Calculations on RP-structured Sr₂TiO₄ (strained (001) film, lattice-matched in plane to SrVO₃, I4/mmm structure) with PBEsol (remark: not checked against measurements) yield a strain energy E_strain relative to the zero-stress cell of 43.2 meV per formula unit, an average in-plane stress σ_avg (> 0 for tension) of -4.8 GPa and an applied in-plane strain ε_∥ (biaxial, tensile > 0) of -1.59 %.
With r²SCAN, we obtain for the N-H pair (N(O)–Hᵢ) in monoclinic HfO₂ (space group P2₁/c, no. 14) (3-fold Hf-coordinated O site, mean distance 2.08 Å, total magnetic moment 0 μB for q = +2 and 1 μB for q = +1) (remark: one charge is never the lowest (negative U); this method missed its lab check) a (+1/+2) defect level above the top of the valence band of 0.98 eV and a (+1/+2) defect level below the bottom of the conduction band of 3.61 eV.